| compound | case | functional | remark | result |
|---|---|---|---|---|
| Y adatom on free-standing 1L 1H-MoSe2 with one top-face Se atom exchanged for O | at its deepest site | r²SCAN+rVV10 | - | height above the sheet's mid-plane 2.58 Å; Bader charge of Y 1.78 e; Hirshfeld moment of Y 0.02 μB; net spin moment 1 μB; shortest Y-O distance 2.13 Å; shortest Y-Se distance 2.62 Å |
| one Ga atom on free-standing monolayer 1H-MoTe2 with one Te vacancy in the upper face | where it lands from below | r²SCAN+rVV10 | this method missed its lab check | height above the sheet's mid-plane -3.74 Å |
| Ca adatom on free-standing h-BN monolayer with one 90°-rotated bond (Stone-Wales defect) | at its deepest site | r²SCAN+rVV10 | the atom heals the defect | height above the sheet's mid-plane 3.55 Å; Bader charge of Ca 0.14 e; Hirshfeld moment of Ca 0.00 μB; net spin moment 0.0 μB; shortest Ca-N distance 3.54 Å; shortest Ca-B distance 3.82 Å |
| one He atom on free-standing monolayer 1H-WS2 with a vacancy of one W and three of its S neighbours (cut from the upper face) | in its physisorption well on the upper side | r²SCAN+rVV10 | the defect has reconstructed, with an atom moved to another site | height above the sheet's mid-plane 3.71 Å; lateral distance from the defect's centre 0.80 Å; Bader charge of He -0.01 e; shortest distance from the guest He to the sheet's S 3.54 Å; largest displacement of an atom of the sheet 0.01 Å; net spin moment 0.00 μB |
| one Re atom on suspended single-layer 1H-WSe2 with a pair of neighbouring V_Se in the upper face | at the transition state for passing through | r²SCAN+rVV10 | - | height above the sheet's mid-plane 0.64 Å; Bader charge of Re -0.01 e; Hirshfeld moment of Re 0.79 μB; net spin moment 1 μB; shortest Re-Se distance 2.48 Å; shortest Re-W distance 2.48 Å |
| Zn adatom on free-standing 1L 1H-WSe2 with a V_W + 3V_Se defect complex of adjacent sites, cut from the upper face | where it lands from above | r²SCAN+rVV10 | this method missed its lab check | height above the sheet's mid-plane 0.25 Å |
| one H atom on free-standing monolayer 1H-MoS2 with O in place of one S of the upper face | where it lands from below | r²SCAN+rVV10 | - | height above the sheet's mid-plane -2.73 Å; Bader charge of H 0.00 e; magnetic moment in the PAW sphere of H 0.05 μB; shortest distance from the guest H to the sheet's S 1.38 Å; largest displacement of an atom of the sheet 0.23 Å; net spin moment 1 μB |
| Zr adatom on free-standing h-BN monolayer with one 90°-rotated bond (Stone-Wales defect) | at its deepest site | r²SCAN+rVV10 | the atom heals the defect | height above the sheet's mid-plane -2.16 Å; Bader charge of Zr 0.41 e; Hirshfeld moment of Zr 3.11 μB; net spin moment 4 μB; shortest Zr-N distance 2.58 Å; shortest Zr-B distance 2.60 Å |